First-principles data

Crystal & Space group & System & Functional & Remark & Result \\
\hline
L-antimony(III) oxide fluoride & #62 & electrons as charge carriers & r²SCAN with spin–orbit coupling & - & absolute Seebeck coefficient S(T = 900 K) at doping level N = 1e+18 cm⁻³ -703 uV/K; absolute Seebeck coefficient S(T = 900 K) at doping level N = 1e+19 cm⁻³ -505 uV/K; absolute Seebeck coefficient S(T = 900 K) at doping level N = 1e+20 cm⁻³ -311 uV/K; absolute Seebeck coefficient S(T = 900 K) at doping level N = 1e+21 cm⁻³ -143 uV/K \\
SrCaZnN2 & I4mm & - & r2SCAN meta-GGA & signs depend on the cell's orientation & e15 component of the piezoelectric stress tensor 0.08 C/m²; e31 component of the piezoelectric stress tensor 0.36 C/m²; e33 component of the piezoelectric stress tensor -0.60 C/m² \\
ZnGaAlTeSe3 & P1 & at 300 K & r²SCAN+rVV10 & - & 100 × F_cubic/F_harmonic at classical thermal displacements 18; Γ_4ph as a percentage of Γ_total for heat-carrying phonons 8; tunnelling contribution as a percentage of thermal conductivity 1 \\
PbGe(PO4)2 & #15 & - & HSE06 hybrid DFT & - & clamped-ion dielectric permittivity ε(∞) 3.11; refractive index 1.76; birefringence 0.037; reflectance R (hν < E_g) 0.076; electronic contribution to the polarizability 14.9 Å³ per formula unit \\
BaCa2O3 & P-3m1 & electrons & r²SCAN with spin–orbit coupling & - & absolute Seebeck coefficient S(T = 300 K) at doping level N = 1e+18 cm⁻³ -542 uV/K; absolute Seebeck coefficient S(T = 300 K) at doping level N = 1e+19 cm⁻³ -345 uV/K; absolute Seebeck coefficient S(T = 300 K) at doping level N = 1e+20 cm⁻³ -162 uV/K; absolute Seebeck coefficient S(T = 300 K) at doping level N = 1e+21 cm⁻³ -46 uV/K \\
Sr9As4S15 & #160 & - & r²SCAN and r²SCAN+rVV10 & - & largest linear electro-optic coefficient 6.77 pm/V; max. electro-optic FOM (n³r) 75.9 pm/V; largest electro-optic n³r normalised to the permittivity along the field 7.63 pm/V \\
Ba2CaWN4 & #70 & - & r2SCAN meta-GGA & - & maximum phonon frequency 912 1/cm; phonon band center 295 1/cm; Debye temperature Θ_D based on the mean phonon frequency ⟨ω⟩ 566 K; maximum phonon gap width Δω_max 254 1/cm; zero-point energy correction 54.8 meV/atom; c_v at 298 K 0.293 J/(g K) \\
SrAgNiF6 & P21/c & - & r²SCAN+U & - & first moment of the normalized silver partial phonon density of states 134 1/cm; first moment of the normalized strontium partial phonon density of states 136 1/cm; first moment of the normalized nickel partial phonon density of states 237 1/cm; first moment of the normalized fluorine partial phonon density of states 265 1/cm \\
Ag2GeTeO6 & #146 & - & r²SCAN with spin–orbit coupling & The undoped crystal's own electrons and holes change the coefficient by 10 μV/K or more up to 10¹⁸ per cm³ at 600 K and up to 10¹⁹ at 900 K, and the second set's often at heavier doping and lower temperature too. Those values, of which some even have their sign reversed, hang on the gap, and on giving electrons and holes the same relaxation time. r2SCAN usually makes a gap too narrow. HSE06 gives these bands a gap of 1.97 eV & equilibrium electron-hole pair density of the undoped crystal at 600 K 5.6e+16 cm⁻³; equilibrium electron-hole pair density of the undoped crystal at 900 K 1.4e+18 cm⁻³ \\
KDyS2 & #166 & - & r²SCAN and r²SCAN+rVV10 & - & static relative permittivity 11.0 \\
BaSrAuSb & #216 & - & r²SCAN and r²SCAN+rVV10 & signs depend on the cell's orientation & Pockels coefficient r41 1.60 pm/V \\
TlFeBr3 & #62 & - & r²SCAN+U+rVV10 & - & first moment of the normalized thallium partial phonon density of states 42 1/cm; first moment of the normalized iron partial phonon density of states 144 1/cm; first moment of the normalized bromine partial phonon density of states 104 1/cm \\
GaAlS3 & Cc & - & r2SCAN meta-GGA & signs depend on the cell's orientation & second-order NLO tensor element d11 -5.31 pm/V; second-order NLO tensor element d31 -5.23 pm/V; second-order NLO tensor element d32 -4.65 pm/V; second-order NLO tensor element d33 4.18 pm/V; second-order NLO tensor element d12 2.69 pm/V; second-order NLO tensor element d13 1.83 pm/V \\
CsDyS2 & #194 & - & r²SCAN+rVV10 & - & square root of the c-axis mean-square displacement (MSD) of Cs at 298 K 0.110 Å; rms displacement of Cs perpendicular to c at 298 K 0.123 Å; square root of the c-axis mean-square displacement (MSD) of Dy at 298 K 0.091 Å; rms displacement of Dy perpendicular to c at 298 K 0.083 Å; square root of the c-axis mean-square displacement (MSD) of S at 298 K 0.092 Å; rms displacement of S perpendicular to c at 298 K 0.092 Å \\
AgScP2Se6 & #163 & - & r²SCAN and r²SCAN+rVV10 & - & static relative permittivity 11.9 \\
KCdSb & #129 & free holes & r²SCAN with spin–orbit coupling & The undoped crystal's own electrons and holes change the coefficient by 10 μV/K or more up to 10²⁰ per cm³ at 300 K, up to 10²⁰ at 600 K and up to 10²⁰ at 900 K, and the second set's often at heavier doping and lower temperature too. Those values, of which some even have their sign reversed, hang on the gap, and on giving electrons and holes the same relaxation time. r2SCAN usually makes a gap too narrow. HSE06 gives these bands a gap of 0.14 eV & max. power factor/τ (Seebeck magnitude ≥ 100 μV/K, T = 900 K) 29 ×10¹⁰ W/(m K² s) \\
MnTiGeO6 & P42nm & - & r²SCAN+U & - & vibrational contribution to the free energy at 50 K 79 meV/atom; vibrational contribution to the free energy at 100 K 78 meV/atom; vibrational contribution to the free energy at 200 K 73 meV/atom; vibrational contribution to the free energy at 298 K 62 meV/atom; vibrational contribution to the free energy at 600 K -7 meV/atom; vibrational contribution to the free energy at 1000 K -152 meV/atom \\
diarsenic triselenide & #166 & - & HSE06 with spin–orbit coupling & - & equilibrium electron-hole pair density of the undoped crystal at 600 K 3.2e+16 cm⁻³; equilibrium electron-hole pair density of the undoped crystal at 900 K 8.8e+17 cm⁻³ \\
Cs3(NH3)4F3 & #220 & - & r2SCAN meta-GGA & signs depend on the cell's orientation & optical-phonon contribution to the Pockels tensor element r41 -0.27 pm/V \\
Na5Sm4Si4O16F & #82 & - & r2SCAN meta-GGA & - & electron polaron coupling constant α 2.96; electron polaron binding energy 167 meV; electron polaron effective mass 0.96 mₑ; Fröhlich electron-phonon coupling parameter for holes 12.0; averaged LO-phonon energy E_LO 54 meV \\
La3AgSiS7 & #173 & - & r2SCAN meta-GGA & - & distance to the convex hull 0.0 meV/atom; E_coh 5.20 eV/atom; mass density 4.65 g/cc \\
Tl2HgGeTe4 & #121 & - & HSE06 with spin–orbit coupling & - & S_a (undoped, 300 K) -198 uV/K; S_a (undoped, 600 K) -132 uV/K; S_a (undoped, 900 K) -120 uV/K; intrinsic S_cc(300 K) -618 uV/K; intrinsic S_cc(600 K) -373 uV/K; intrinsic S_cc(900 K) -282 uV/K \\
CuCd2GaSe4 & #121 & - & r²SCAN+rVV10 & - & single-axis rms displacement u_rms (Cu, 0 K) 0.056 Å; single-axis rms displacement u_rms (Cd, 0 K) 0.047 Å; single-axis rms displacement u_rms (Ga, 0 K) 0.045 Å; single-axis rms displacement u_rms (Se, 0 K) 0.044 Å \\
In3VO7 & #63 & - & r2SCAN meta-GGA & - & heat of formation -2.02 eV/atom \\
PbSb2O6-type calcium metaantimonate & #162 & - & r2SCAN meta-GGA & - & vibrational contribution to the free energy at 50 K 72 meV/atom; vibrational contribution to the free energy at 100 K 71 meV/atom; vibrational contribution to the free energy at 200 K 63 meV/atom; vibrational contribution to the free energy at 298 K 48 meV/atom; vibrational contribution to the free energy at 600 K -31 meV/atom; vibrational contribution to the free energy at 1000 K -192 meV/atom \\
CsNaS & #129 & T = 300 K & r²SCAN+rVV10 & - & 100 × F_cubic/F_harmonic at classical thermal displacements 24; Γ_4ph as a percentage of Γ_total for heat-carrying phonons 14; tunnelling contribution as a percentage of thermal conductivity 5 \\
InAlO3 & P63/mmc & - & r2SCAN meta-GGA & - & large-polaron binding energy for holes 254 meV; Fröhlich binding energy for electrons 100 meV \\
Sr2TaN3 & #15 & T = 600 K & r2SCAN meta-GGA & - & κ_lat (a axis) 1.6 W/mK; lattice thermal conductivity κ_l in the b direction 1.2 W/mK; LTC along the c-axis 1.2 W/mK \\
gallium monosulfide & #12 & - & r²SCAN+rVV10 & - & single-axis rms displacement u_rms (Ga, 298 K) 0.106 Å; single-axis rms displacement u_rms (S, 298 K) 0.105 Å \\
chromium germanium tritelluride & #148 & T = 300 K & r²SCAN+rVV10 & - & cutoff frequency for 50% of the phonon heat transport in 100 nm grains 46 1/cm; cutoff frequency for 90% of the phonon heat transport in 100 nm grains 78 1/cm \\
CdGa4Sb4Se & #160 & T = 600 K & r²SCAN+rVV10 & - & median mean free path of heat-carrying phonons 45 nm; median speed of heat-carrying phonons 2.0 km/s; median relaxation time of heat-carrying phonons 22 ps \\
ordered Mg0.5Hg0.5Se & #160 & - & r²SCAN+rVV10 and r²SCAN & signs depend on the cell's orientation & e15 component of the piezoelectric stress tensor 0.12 C/m²; e22 component of the piezoelectric stress tensor 0.30 C/m²; e31 component of the piezoelectric stress tensor 0.17 C/m²; e33 component of the piezoelectric stress tensor -0.37 C/m² \\